Simulation summary

With r²SCAN+rVV10, we obtain for the (001) surface of CsCu2VS4 (space group P2221) a semilocal ionisation energy of 2.64 eV and a semilocal electron affinity of 1.47 eV.